Task: estimate the PBEsol result for Hf<sub>2</sub>Sn<sub>2</sub>SeS<sub>7</sub> [P1].
Answer: mixing energy relative to HfSnS<sub>4</sub> and HfSnSe<sub>4</sub> in the Pc structure 8.954 meV/atom